Computed values

- amorphous phase of In-Ga-Zn-O with 4:2:3 cation stoichiometry, O atom (bonded to 2 In and 1 Zn; 2.92 Å from the defect) at an O vacancy holding one H (charge +1; as H on metal; the missing O was bonded to 1 In, 1 Ga and 2 Zn; nearest metals Ga at 1.7 Å, Zn at 2.1 Å, In at 2.5 Å, Zn at 2.8 Å and Zn at 3.5 Å): r²SCAN (remark: not checked against measurements; a learned potential made the glass; without the cell's charged background, about 0.2 eV higher per unit of positive charge; with the core hole its sign may differ) initial-state O 1s binding energy relative to the average for oxygen in the defect-free film -0.11 eV, change in the atom's initial-state O 1s binding energy on introducing the defect 0.22 eV
- Br/Si(001)-(2×1), Br-covered everywhere but the reaction site, reaction SiH3CH3(g) → SiH2CH3* + H* (dissociative adsorption) at the two atoms of one dimer (bare Si and bare Si), slab model with a 2.36 nm² lateral cell: rev-vdW-DF2//r2SCAN+rVV10 (remark: r2SCAN+rVV10 missed its lab check on barriers) energy barrier measured from the adsorbed state 0.32 eV, ΔE_TS with reactants at infinite separation as reference -0.39 eV, E_a,rev 1.83 eV
- gas-phase dissociative ionization e⁻ + MoCl3(OiPr) → MoCl2(OiPr) + Cl⁺ + 2 e⁻: ωB97M-V//ωB97X-D3(BJ) (remark: not checked against measurements) thermodynamic threshold (T = 0 K) 16.33 eV
- hydroxylated α-Al₂O₃(0001) (15.3 bridging OH/nm²), C atom (in C3H7AlO; bonded to H, O and 2 C) of the adsorbed product of the step O-H* + O-AlMe(OiPr)* → (O)2Al(OiPr)* + CH4 (earlier: AlMe2(OiPr) monomer binds at O-H and loses Me as CH4), 0.73 nm⁻² coverage: r2SCAN on r2SCAN+rVV10 geometries (remark: the product may have lower forms) Bader charge on C in the ground state 0.63 e, final-state Bader charge of C, including the core-hole charge -0.51 e, core-hole-induced increase in the adsorbate's Bader electron count (overestimates CT) 0.08
- missing O atom with H added, near the boundary of amorphous Al₂O₃ on amorphous InGaZnO₄, z = 0.4 Å into amorphous Al₂O₃, with z = 0 at interface 2: HISS (remark: one site in one model; a metastable level in HSE06; the passivant doesn't stay bonded at the defect; includes a wider rearrangement of the stack; the same calculation in HSE06 missed its lab check) thermodynamic charge-state transition energy (+2/+1) measured from the valence band top of amorphous InGaZnO₄ 2.64 eV
- Si0.5Ge0.5(100)-(2×1), with one H on each dimer atom, etch step (*Si)GeH3 → *SiH + GeH2(g) (GeH2 leaving; once the site has reacted with 2 H2), at the Ge that starts bonded to H at 1.53, H at 1.53, H at 1.54 and Si at 2.39 Å, whose 1.53 Å bond breaks, whose 2.39 Å bond breaks, 1.22 nm² cell: HSE06-D3(BJ)//r2SCAN+rVV10 (remark: its k-points omit Γ, so the gap may be too wide; one random arrangement of the alloy; the saddle covers only part of the step) calculated band gap of the thin slab at the transition state, including surface states 2.17 eV
- a-HfO₂ sandwiched between two Pt(111) electrodes: HSE (remark: one small model of the interface; run without spin) sheet density of Bader electrons gained by the electrode 0.76 per nm²
- the reaction Mo(PF3)6(g) + 2 SiH3N(CH3)2(g) → MoSi2(s) + 2 HN(CH3)2(g) + 6 PF3(g) + 2 H2(g): r2SCAN+rVV10//rev-vdW-DF2 (remark: this method missed its lab check, putting depositions too far uphill) electronic energy of reaction 3.05 eV, reaction Gibbs energy at 200 °C with all gaseous species at partial pressures of 1 bar -2.25 eV, reaction Gibbs energy at 300 °C with all gaseous species at partial pressures of 1 bar -3.28 eV, reaction Gibbs energy at 400 °C with all gaseous species at partial pressures of 1 bar -4.29 eV
- SiGe (F-43m) at a substitutional Sn doping level of 2.2×10²⁰ cm⁻³ (Ge-site dopant fraction x = 0.926%), non-SOC calculation, ordered alloy host at its undoped r2SCAN lattice constants, periodic neutral impurity array: TASK on r2SCAN geometries (remark: not checked against measurements) E_c(L) − E_CBM in the undoped host 0.541 eV, shift of the L-point conduction band valley relative to E_C after doping 0.001 eV
- substitutional N at the O site in a-InGaZnO with In:Ga:Zn = 2:2:1, O site originally coordinated by Ga (1.84 Å), Zn (2.02 Å) and In (2.09 Å): HSE06 (relaxed in HSE06) (remark: a learned potential made the glass; not checked against measurements, and a related check on crystals missed; one site in one model) effective U parameter (correlation energy) 0.59 eV
- single Cu adatom at a close-packed step on Cu(100) with Ge in every other edge site: transition-state theory on PBEsol with r2SCAN+rVV10's prefactor (remark: the same calculation in r2SCAN+rVV10 missed its lab check on barriers; the added element's arrangement is assumed) terrace hopping rate per path at 25 °C 61 s⁻¹, terrace hopping rate per path at 100 °C 8900 s⁻¹, terrace hopping rate per path at 250 °C 2.6e+06 s⁻¹, terrace hopping rate per path at 400 °C 6.2e+07 s⁻¹
- aqueous conversion of [Zr(H2PO4)(OH)(H2O)6]²⁺ (dodecahedral, singlet, ligand bound by 1 phosphoryl O, protonated at phosphoryl O ×2) to [Zr(HPO4)(H2O)6]²⁺ (dodecahedral, singlet, ligand bound by 2 phosphoryl O, protonated at phosphoryl O), balanced by liquid water; ligand, in any protonation state: phosphate: ωB97M-V/SMD//B3LYP-D4 with no outer waters (remark: not checked against measurements) ΔG°(25 °C) -8.4 kJ mol⁻¹